Simulation summary

r2SCAN+rVV10 run on C12H21CuN2Si [#2] finished: hole band mass in a direction inclined at 20° to [100] = 18 mₑ, hole effective mass along a direction 12° from [101] = 34 mₑ
r²SCAN run on Ag3RhF6 [#12] finished: single-crystal elastic constant C11 = 82.6 GPa, single-crystal elastic constant C12 = 52.6 GPa, single-crystal elastic constant C13 = 83.2 GPa, single-crystal elastic constant C22 = 67.2 GPa, single-crystal elastic constant C23 = 56.4 GPa, single-crystal elastic constant C33 = 140 GPa
r²SCAN run on FeZn [#123] finished: bulk elastic modulus = 139 GPa
r2SCAN+rVV10 run on Mg2In2S5 [P-3m1] finished: n(In 5s) per atom summed over filled states = 0.9, occupied In 5s band center relative to the valence band maximum = -6.62 eV, n(In 5p) per atom summed over filled states = 1.5, n(S 3p) per atom summed over filled states = 5.0, occupied S 3p band center relative to the valence band maximum = -2.19 eV